{"formula": "an isolated pair of neutral Mo and Pb atoms", "case": "lowest electronic state found", "xc": "scalar-relativistic r2SCAN", "HOMO eigenvalue at an interatomic distance of 0.4 Å [eV]": -3.27, "HOMO eigenvalue at an interatomic distance of 0.45 Å [eV]": -2.97, "HOMO eigenvalue at an interatomic distance of 0.5 Å [eV]": -4.02, "HOMO eigenvalue at an interatomic distance of 0.6 Å [eV]": -5.02, "HOMO eigenvalue at an interatomic distance of 0.7 Å [eV]": -4.80, "HOMO eigenvalue at an interatomic distance of 0.8 Å [eV]": -4.63}
{"formula": "isolated slab with 7 metal-atom layers built from bulk ferroelectric Pca21 Hf0.5Zr0.5O2 in the (101) orientation", "case": "polar axis: c, ordering: alternate Hf and Zr planes, adsorbates: none", "xc": "r2SCAN+rVV10", "remark": "not checked against measurements", "film-center polar displacement along the bulk polar direction divided by the bulk polar displacement [%]": 57, "modulus of the in-plane polar displacement uIP (cations relative to anions, slab centre) [angstrom]": 0.167, "polar displacement of cations relative to anions at the film center, toward the positive surface [angstrom]": 0.064}